Computed values

When tetragonal tungsten trioxide [P4/nmm] is calculated with PET-MAD-S 1.6 (machine-learned potential), the bulk modulus is 147 GPa. Experimentally, WO3 (P21/c) has a bulk modulus of 27 GPa.